First-principles data

We ran DFT-PBE on HfNb₂V₃N₆ [No. 156] (+2% uniaxial strain along [11-20], other dimensions held) and found that its density of states within about 0.4 eV of the Fermi level is 0.416 states/eV per atom, its energy relative to the unstrained cell is 6.151 meV/atom and its uniaxial stress, positive in tension is 10.23 GPa.
When Ta₃C₂Si [No. 194] is calculated with r2SCAN+SOC, the density of states within about 0.4 eV of the Fermi level is 0.431 states/eV per atom.
We ran AM05 on Zr₁₀AlIn₆Sn [No. 162] (on the lattice of Zr10AlPb6Sn) and found that its density of states within about 0.4 eV of the Fermi level is 0.997 states/eV per atom.
We ran DFT-PBE on ordered PtGe₀.₁₂₅Si₀.₈₇₅ [No. 6] and found that its density of states within about 0.4 eV of the Fermi level is 0.259 states/eV per atom.
We ran DFT (LDA) on FeGa₄ [No. 229] (remark: doubtful) and found that its density of states within about 0.4 eV of the Fermi level is 0.717 states/eV per atom and its highest zone-centre vibration of the computed cell is 352.4 cm⁻¹.
We ran r2SCAN+D3(BJ)-ATM on SnReS3Se [P3m1] and found that its density of states within about 0.4 eV of the Fermi level is 0.375 states/eV per atom.
We ran DFT (r2SCAN) on Au9InSn2 [P2] (+2.4% biaxial strain in the (001) plane) and found that its density of states within about 0.4 eV of the Fermi level is 0.313 states/eV per atom and its mean in-plane stress, positive in tension is 1.310 GPa.
We ran DFT-PBEsol on CaMgCuS₃ [No. 174] (remark: doubtful) and found that its density of states within about 0.4 eV of the Fermi level is 0.508 states/eV per atom.
We ran DFT-PBEsol on VMn3O8 [Pmmm] (+1.5% biaxial strain in the (010) plane) (remark: doubtful) and found that its density of states within about 0.4 eV of the Fermi level is 0.282 states/eV per atom, its spin polarisation near the Fermi level is 24.43 % and its largest spin moment on one atom is 2.725 μB.
When Cu₃Si₄O₁₂ [No. 204] is calculated with DFT-PBEsol, the density of states within about 0.4 eV of the Fermi level is 0.342 states/eV per atom, the spin polarisation near the Fermi level is 31.87 % and the largest spin moment on one atom is 0.187 μB.
We ran rSCAN on ZrTiN2 [P2/m] and found that its density of states within about 0.4 eV of the Fermi level is 0.385 states/eV per atom.
When LaAu2 [Imma] is calculated with DFT-PBE, the density of states within about 0.4 eV of the Fermi level is 0.705 states/eV per atom.
We ran DFT-PBE on WNbSi₄ [No. 141] and found that its density of states within about 0.4 eV of the Fermi level is 0.270 states/eV per atom.
When ZrTa₇C₈ [No. 139] is calculated with DFT-PBE (remark: doubtful), the density of states within about 0.4 eV of the Fermi level is 0.293 states/eV per atom.
When Ga₃N₂P [No. 186] (at 6 GPa) is calculated with RPBE, the density of states within about 0.4 eV of the Fermi level is 0.059 states/eV per atom.
When Ga₅AlAs₃Sb₃ [No. 146] is calculated with revPBE, the density of states within about 0.4 eV of the Fermi level is 0.038 states/eV per atom.
We ran DFT-PBE on Sb [Cmmm] and found that its density of states within about 0.4 eV of the Fermi level is 0.526 states/eV per atom.
We ran DFT (LDA) on rhombohedral Bi [R-3m] and found that its density of states within about 0.4 eV of the Fermi level is 0.177 states/eV per atom.
We ran DFT (r2SCAN) on WSe₃ [No. 12] and found that its density of states within about 0.4 eV of the Fermi level is 0.527 states/eV per atom.
When Nb5N6 [P63/mcm] is calculated with RPBE (remark: doubtful: the average over energy may be far from the value at the Fermi level itself, and can even change the other way), the density of states within about 0.4 eV of the Fermi level is 0.294 states/eV per atom.
When Ag3CuAu8 [C222] is calculated with RPBE (remark: doubtful), the density of states within about 0.4 eV of the Fermi level is 0.289 states/eV per atom.
We ran optB88-vdW on W₃PtS₂Se₆ [No. 156] and found that its density of states within about 0.4 eV of the Fermi level is 0.234 states/eV per atom.
We ran DFT (LDA) on Ga₃B₃N₅As [No. 156] (-2.4% biaxial strain in the (0001) plane) (remark: doubtful) and found that its density of states within about 0.4 eV of the Fermi level is 0.116 states/eV per atom.
We ran DFT (LDA) on Sr₂HfRuO₆ [No. 127] (-2% biaxial strain in the (001) plane) and found that its density of states within about 0.4 eV of the Fermi level is 0.327 states/eV per atom, its energy relative to the unstrained cell is 13.04 meV/atom and its mean in-plane stress, positive in tension is -8.693 GPa.
When TaNbMo₂Al₁₂ [No. 47] is calculated with revTPSS, the density of states within about 0.4 eV of the Fermi level is 0.396 states/eV per atom.
When antiperovskite Mn₃GaC [No. 221] (no spin) is calculated with DFT-PBE, the density of states within about 0.4 eV of the Fermi level is 1.518 states/eV per atom.
We ran DFT-PBE on SrZrZn₆Ge₃ [No. 174] and found that its density of states within about 0.4 eV of the Fermi level is 0.257 states/eV per atom.
We ran r2SCAN+rVV10 on Si₅C₇ [No. 38] (at 0.5 GPa) and found that its density of states within about 0.4 eV of the Fermi level is 0.222 states/eV per atom.
We ran DFT-PBE on W₂NCl₈ [No. 2] (+2% biaxial strain in the (001) plane) (remark: doubtful) and found that its density of states within about 0.4 eV of the Fermi level is 0.414 states/eV per atom.
When VCrSe2 [C2/m] (-2.4% uniaxial strain along [010]) is calculated with DFT-PBE, the density of states within about 0.4 eV of the Fermi level is 0.658 states/eV per atom, the largest spin moment on one atom is 3.403 μB, the energy relative to the unstrained cell is 3.129 meV/atom and the uniaxial stress, positive in tension is -2.087 GPa.
When V2RuCoGe2 [Pmn21] is calculated with DFT (LDA), the density of states within about 0.4 eV of the Fermi level is 1.018 states/eV per atom.
When ordered SnSe₀.₂₅Te₁.₇₅ [No. 156] (on the lattice of W4SeTe7) is calculated with DFT (r2SCAN), the density of states within about 0.4 eV of the Fermi level is 0.634 states/eV per atom.